Calculated properties

hexagonal AsRuZr | r²SCAN | volumetric mass density: 9.02 g/cc | energy above the convex hull of competing phases: 7 meV per atom | atomisation energy per atom: 5.90 eV per atom | DOS at EF: 0.79 per eV per atom
BaO8PbW2 [No. 82] | r²SCAN | volumetric mass density: 7.30 g/cc | energy above the convex hull of competing phases: 6 meV per atom | atomisation energy per atom: 6.10 eV per atom